DFT results

We ran PET-OMat-S+D3(BJ) (machine-learned potential) on neutral S_i in monoclinic ordered Hf0.5Ti0.5S2 (space group P2_1/m, No. 11) (36-atom supercell, elemental reference states) and found that its E_form is 0.93 eV.
We ran r2SCAN+D3(BJ) on a sheet of TaMoS3Se (space group Cm) (2 layers) (remark: doubtful) and found that its workfunction is 5.93 eV.
When tetragonal VPtGa (space group I4mm, No. 107) is calculated with PBEsol, the ΔH_f is -0.47 eV atom⁻¹.
We ran HSE06 on the (010) facet of orthorhombic Ag2Nb3Se6Te (space group Amm2, No. 38) (15.2 Å thick layer) and found that its DOS within ~0.2 eV of E_F is 0.179 states/eV per atom.
When neutral V_Cr in cubic TiTaCr4 (space group F-43m, No. 216) (24 atoms/cell) is calculated with PBEsol, the DOS within ~0.4 eV of E_F is 0.854 states/eV per atom.
When tetragonal Co2AlSi (space group P4/mmm, No. 123) is calculated with PET-OMat-S (machine-learned potential), the C44 is 114.4 GPa, the Voigt-Reuss-Hill Poisson ratio ν_VRH is 0.319, the longitudinal sound velocity v_l (polycrystalline) is 6.780 km s⁻¹, the polycrystalline transverse sound velocity is 3.495 km s⁻¹ and the Debye temperature Θ_D from the average sound velocity is 520.8 K.
We ran rev-vdW-DF2 on rhombohedral Sc4Pd2AgIn (space group R-3m, No. 166) and found that its DOS within ~0.2 eV of E_F is 0.691 states/eV per atom.
We ran r2SCAN on neutral B_i in tetragonal Pt5ZnAs (space group P4/mmm, No. 123) (28-atom supercell, elemental reference states) and found that its E_form is 0.45 eV.
When neutral V_Cu in tetragonal Ta3Cu2 (space group I4/mmm, No. 139) (25 atoms/cell) is calculated with PBEsol, the DOS within ~0.4 eV of E_F is 0.588 states/eV per atom.
When monoclinic Au2Ag7Ga2 (space group C2/m, No. 12) is calculated with r2SCAN, the average volume per atom is 17.4 Å3/atom.
We ran LDA on the (100) facet of tetragonal SrAg4 (space group I4/mmm, No. 139) (8.6 Å thick layer) (remark: doubtful: it includes the strain energy of another functional's geometry) and found that its specific surface energy is 0.87 J/m2.
When Sc substituting for Ca in CaTeO4 (space group P2/c) (1 in 8) is calculated with HSE06, the energy of substitution is -0.16 eV.
We ran PBEsol on the (110) facet of cubic HfRhCuAl (space group F-43m, No. 216) (6.6 Å thick layer) and found that its workfunction is 4.10 eV.
When the (100) facet of monoclinic CsCu2Cl2I (space group P2_1/m, No. 11) (21.2 Å thick layer) is calculated with GAM (remark: doubtful: it includes the strain energy of another functional's geometry), the specific surface energy is 0.13 J/m2.
Experiment gives undoped AgAlTe2 (I-42d) a band gap of 2.27 eV. We ran DD-r2SCANH on Ti substituting for Al in AgAlTe2 (space group I-42d) (25% Ti) and found that its calculated widest band gap in the vicinity of the Fermi level is 1.560 eV, its calculated energy gap between occupied and unoccupied states is 1.560 eV, its net spin magnetisation per cell is 1 μ_B and its maximum site-projected spin moment is 0.945 μ_B.
When monoclinic Mo2N3 (space group Cm, No. 8) is calculated with r2SCAN+D3(BJ)-ATM, the calculated energy gap between occupied and unoccupied states is 0.000 eV.